Computed values

SrMgIrGe2 in I-4m2, neutral Ir vacancy, 25-atom cell, from the pure elements / PET-OMat-S (machine-learned potential) / formation energy 0.96 eV
CsIrO4Rb2 in I-4m2, No. 119, neutral O self-interstitial, relative to the pure elements, supercell of 32 atoms / HSE (remark: doubtful: it includes the strain energy of another functional's geometry) / formation energy 0.06 eV
AgF6PdRb2 in I4/mmm, No. 139, neutral Rb self-interstitial, relative to the pure elements, supercell of 30 atoms / r²SCAN (remark: doubtful: it includes the strain energy of another functional's geometry) / formation energy 0.83 eV
Cd5SSeTe3 in Cm, No. 8, neutral Se self-interstitial, relative to the pure elements, supercell of 30 atoms / r²SCAN / formation energy 0.84 eV
As2BGa in I-42d, No. 122, neutral Ga self-interstitial, relative to the pure elements, supercell of 64 atoms / HSE (remark: doubtful: it includes the strain energy of another functional's geometry) / formation energy 5.29 eV
tetragonal BFe2 in I4/mcm, No. 140, neutral B antisite on the Fe site, iron-rich, 24 atoms/cell / GGA-PBEsol / formation energy 2.85 eV
CCs in P31m, No. 157, neutral Cs monovacancy (site 2 of 2), carbon-rich, 36 atoms/cell / r²SCAN (remark: doubtful: the cell isn't fully relaxed) / formation energy 3.01 eV
AuGa3Mg3Pd2 in P-62m, No. 189, neutral Mg antisite on the Pd site, relative to the pure elements, supercell of 27 atoms / HSE (remark: doubtful: it includes the strain energy of another functional's geometry) / formation energy 1.93 eV
PSSc4Se2 in P2/m, No. 10, neutral Se monovacancy (site 2 of 2), relative to the pure elements, supercell of 32 atoms / GGA-PBEsol / formation energy 3.66 eV
Ca3LaTe8Y3 in R-3m, No. 166, neutral Te antisite on the Ca site, relative to the pure elements, supercell of 30 atoms / r²SCAN (remark: doubtful: the cell, or its vacuum, may be too small for this result) / formation energy 3.03 eV
CaCu2Mg2 in C2/m, No. 12, neutral Mg antisite on the Cu site, relative to the pure elements, supercell of 45 atoms / LDA (remark: doubtful: it includes the strain energy of another functional's geometry) / formation energy 0.51 eV
AuIn4Pd5 in P4/mmm, No. 123, neutral Pd monovacancy (next to 4 Au, 4 In and 6 Pd), relative to the pure elements, supercell of 40 atoms / GGA-PBEsol / formation energy 0.93 eV
BLa2Pd4Rh2 in P4/mmm, No. 123, neutral Pd monovacancy (13-fold site), relative to the pure elements, supercell of 36 atoms / PET-MAD-S 1.6 (machine-learned potential) / formation energy 1.44 eV
ordered Sn0.2Ge0.6Si0.2 in Cm, No. 8, neutral Si monovacancy (site 2 of 2), relative to the pure elements, supercell of 30 atoms / GGA-PBEsol (remark: doubtful: it relaxed to a cell whose proportions differ from the given one's by over 8%) / formation energy 2.23 eV
ScInN2 in P1, neutral Cu interstitial, 24-atom cell, from the pure elements / r²SCAN / formation energy 3.26 eV
ZrTa2Al4 in I4/mmm, neutral Ta vacancy, 28-atom cell, from the pure elements / LDA (remark: doubtful: it includes the strain energy of another functional's geometry) / formation energy 2.76 eV
Zr3PtCu2Al3 in P31m, neutral Cu vacancy, 27-atom cell, from the pure elements / r2SCAN+SOC / formation energy 2.22 eV
CaMg3O4 in Pmmm, No. 47, neutral O self-interstitial, relative to the pure elements, supercell of 32 atoms / BEEF-vdW / formation energy 0.70 eV
C3NTi2V2 in R-3m, No. 166, neutral vanadium antisite on the Ti site, relative to the pure elements, supercell of 32 atoms / PET-OMat-S (machine-learned potential) / formation energy 1.32 eV
BaH4O4P2 in Ccce, No. 68, neutral O monovacancy, relative to the pure elements, supercell of 44 atoms / r2SCAN+D3(BJ) / formation energy 4.49 eV
PdS2Y4 in Cmcm, No. 63, neutral Pd monovacancy, relative to the pure elements, supercell of 28 atoms / GGA-PBEsol (remark: doubtful: it relaxed to a cell whose proportions differ from the given one's by over 8%) / formation energy 2.54 eV
Al6As5P in C2, No. 5, neutral As monovacancy (site 3 of 3), relative to the pure elements, supercell of 48 atoms / SevenNet-l3i5 (machine-learned potential) / formation energy 3.47 eV
HfSn2SiO8 in I-4m2, neutral Hf vacancy, 48-atom cell, from the pure elements / GGA-PBEsol / formation energy 17.11 eV
GaGeLaPd2 in P4/nmm, No. 129, neutral C interstitial, relative to the pure elements, supercell of 30 atoms / GGA-PBEsol / formation energy 2.37 eV